First-principles data

According to rVV10, a neutral Ag vacancy in Ag2TcI6 (R-3) (36-atom cell, from the pure elements) has a defect formation enthalpy ΔH_f of 0.40 eV.
At the HISS level, the (110) surface of AgMo5 (#12) (slab thickness = 7.7 Å) (remark: doubtful: it includes the strain energy of another functional's geometry) shows a specific surface energy of 3.08 J/m^2.
At the HSE06 hybrid DFT level, neutral antisite gold on the silver sublattice (Au(Ag)) (site 7 of 8) in In3Ag8Au (#156) (calculated in a cell of 48 atoms) (remark: doubtful) shows a density of states N(E) averaged over approximately E_F ± 0.4 eV of 0.200 states/eV per atom.
At the PET-OMat-S (machine-learned potential) level, ZnCaSr3Ba (#139) shows an E_form of -0.06 eV per atom.
At the r2SCAN meta-GGA level, Sn2Ge8Se3S3Te4 (Amm2) shows a calculated band gap of 0.28 eV.
According to r²SCAN+D3(BJ)-ATM, Al3InAs2Sb2 (#160) has an average volume per atom of 27.2 Å^3/atom.
According to DFT (PBEsol), a (100) film of InBiS2 (about 12 Å thick (on the ordered crystal's own axes), with Te for the outermost S) has an average nearest-neighbor distance of 2.654 Å, a distance between the outermost atomic planes of 11.88 Å and a first-neighbor distance from a substitutional site to the film's host atoms of 2.824 Å.
According to DFT (PBEsol), the (010) surface of K2Li2ThS4 (C2/m) (6.2 Å film) has a CBM depth below vacuum of 1.57 eV.